Computed values

* maslovite (BiPtTe): DFT-r2SCAN theoretical band-gap energy 0.0 eV; vs experimental value: BiPtTe (pyrite type): band gap 0 eV (a metal, no gap)
* tetragonal Ni₃OsP₂(1 0 1) surface [P4̄m2]: RPBE DFT-RPBE adsorption energy E_ads of N -0.19 eV, DFT-RPBE adsorption energy E_ads of O -0.19 eV, DFT-RPBE ΔΔE_ads(N − O) 0.01 eV
* rhombohedral GeClF₃ [R3m]: r²SCAN+rVV10 magnetic moment 0.0 μB/atom
* rhombohedral YInSe₂ [R3̄m]: DFT-r2SCAN crystallographic density Dx 5.25 g cm⁻³, energy above the convex hull of competing phases 36 meV/atom, cohesive energy 4.41 eV atom⁻¹